Computed values

monoclinic HfO$_2$ (P2$_1$/c), Fe substitutional on Hf (Fe$_\text{Hf}$), charge 0, spin 2, about C1 symmetry, nucleus: O with 1 Fe at 2.03 Å and 3 Hf at 2.18 to 2.30 Å, 2.03 Å from the atom with the most spin | DD-PBE0 on HSE06 geometries (remark: the ground state is unsure) | ¹⁷O Fermi contact term -3.50 MHz | anisotropic part b of the ¹⁷O hyperfine interaction (A∥ = a$_{iso}$ + 2b) 1.79 MHz | ¹⁷O nuclear quadrupole coupling e²Qq/h -4.13 MHz | ∫(ρ↑ − ρ↓) dV over the atom's Voronoi cell -0.023 electrons
α-quartz SiO$_2$ (P3$_2$21), H interstitial neighboring a P substitutional on Si (H$_\text{i}$–P$_\text{Si}$), charge -1, spin 1/2, about C1 symmetry, nucleus: O with 1 Si at 1.59 Å and 1 P at 1.72 Å, 1.72 Å from the atom with the most spin | PBEsol on HSE06 geometries (remark: this charge is never the stable one) | ¹⁷O Fermi contact term -70.5 MHz | anisotropic part b of the ¹⁷O hyperfine interaction (A∥ = a$_{iso}$ + 2b) -9.25 MHz | ¹⁷O nuclear quadrupole coupling e²Qq/h -5.45 MHz | ∫(ρ↑ − ρ↓) dV over the atom's Voronoi cell 0.070 electrons